DFT-r2SCAN gives a (001)-oriented surface of germylpotassium (Pnma, no. 62) a surface energy per unit area of 0.18 J m⁻².
r²SCAN+rVV10 predicts that a (001)-oriented surface of nitrogen(IV) oxide (P-1, no. 2) has a surface energy per unit area of 0.26 J m⁻².
DFT-r2SCAN predicts that a (110)-oriented surface of Nb2Ti7Mn2N9 (I4/mmm, no. 139) has a surface energy per unit area of 1.42 J m⁻².
DFT-r2SCAN predicts that the (111) surface of Mn3Al (Pm-3m) has a surface energy per unit area of 1.60 J m⁻².